Calculated properties

1. WRu2Al (Fm-3m): BLYP theoretical energy gap 0.0 eV
2. Ra2SH2 (I4/mmm): HSE06 theoretical energy gap 3.2 eV